Calculated properties

KNaC2N2 (C2/c); vdW-DF3-opt1 (remark: doubtful: the cell and its end members may not have kept one structure); energy of mixing from NaCN and KCN in the Pmmn structure: -4.769 meV/atom